First-principles data

Crystal, Functional, Remark, Result, lab value
film of P6/mmm LaCu2 (0001) on Pm-3m VIr3 (110), r2SCAN+rVV10, -, work of separation W_sep 4.65 J/m2; shortest interfacial contact distance 2.49 Å; V_CPD -0.39 eV, -
film of P42/ncm AuBr (001) on P63/mmc CaIn2P2 (10-10), r2SCAN+rVV10, -, work of separation W_sep 0.27 J/m2; shortest interfacial contact distance 2.62 Å; interface dipole Δ 1.56 eV, -
film of Pnma TiSi (210) on P-62m SrP (10-10), r2SCAN+rVV10, this method failed a lab check: work of separation, work of separation W_sep 1.58 J/m2, -
film of Pm-3m PrCd (110) on P63/mmc Sr (0001), r2SCAN+rVV10, -, work of separation W_sep 1.28 J/m2; shortest interfacial contact distance 3.43 Å; V_CPD 0.46 eV, -
film of C2/c Pd5B2 (201) on Fm-3m Ir (111), r2SCAN+rVV10, -, work of separation W_sep 3.87 J/m2; shortest interfacial contact distance 2.09 Å; V_CPD -0.74 eV, -
Ag (111) in contact with C (0001) (graphite structure), r2SCAN+rVV10, this method failed its lab check, "work of separation W_sep 0.48 J/m2; effective work of adhesion min(W_sep, 2γ_metal) 0.48 J/m2; contact angle θ 128 °", "Ag on C (graphite): work of adhesion = 0.26 J/m² (1253 K, liquid metal, contact angle)"
film of P-6m2 MoP (10-10) on Pm-3m PrCd (110), r2SCAN+rVV10, -, work of separation W_sep 2.86 J/m2; shortest interfacial contact distance 2.77 Å; V_CPD 2.00 eV, -
film of Pmmn TaNi3 (100) on Cmcm CaTi2O4 (001), r2SCAN+rVV10, -, work of separation W_sep 2.90 J/m2; shortest interfacial contact distance 1.97 Å; V_CPD 2.19 eV, -
film of Fm-3m PbSe (100) on P4/nmm SnO (001), r2SCAN+rVV10, -, work of separation W_sep 0.33 J/m2; shortest interfacial contact distance 3.53 Å; interface dipole Δ 0.16 eV, -
film of Pnma GeSe (001) on Fm-3m AgCl (110), r2SCAN+rVV10, -, work of separation W_sep 0.50 J/m2; shortest interfacial contact distance 2.64 Å; interface dipole Δ -1.18 eV, -
film of Pnma YCuS2 (100) on P63/mmc BaAgSb (10-12), r2SCAN+rVV10, -, work of separation W_sep 0.65 J/m2; shortest interfacial contact distance 2.58 Å; interface dipole Δ 0.83 eV, -
film of P63/mmc MnBi (10-10) on F-43m ZnTe (110), r2SCAN+rVV10, this method failed a lab check: work of separation, work of separation W_sep 0.81 J/m2, -
P41212 TeO2(110) on R-3m SrUO4(01-12), r2SCAN+rVV10, -, work of separation W_sep 0.60 J/m2; shortest interfacial contact distance 1.95 Å; interface dipole Δ 1.09 eV, -
film of Fm-3m TiN (100) on I4/mcm Ta2Ni (101), r2SCAN+rVV10, -, work of separation W_sep 3.40 J/m2; shortest interfacial contact distance 2.00 Å; V_CPD -1.58 eV, -
film of P213 ZrOS (110) on P21/c Ca3WO6 (10-1), r2SCAN+rVV10, -, work of separation W_sep 1.98 J/m2; shortest interfacial contact distance 2.06 Å; interface dipole Δ 1.48 eV, -
film of Pm-3n Mo3Ga (110) on Fm-3m Ag (110), r2SCAN+rVV10, -, work of separation W_sep 3.41 J/m2; shortest interfacial contact distance 2.68 Å; V_CPD -0.23 eV, -